Computed values

| crystal | system | method | remark | d_max(Al-C) within the adsorbate [angstrom] | C-H bond length of the adsorbed species [angstrom] |
|---|---|---|---|---|---|
| Al(CH3)2 adsorbate on gamma-TiAl(110) (Al termination) precovered with Cl at 8.8 nm⁻² | slab cell with a surface area of 1.37 nm² | rev-vdW-DF2 | the surface itself rearranges; the layer rearranges into a lower form than its reference; the search may have missed a lower arrangement of the layer; may include a further rebuilding of the surface; the layer is metastable | 1.96 | 1.10 |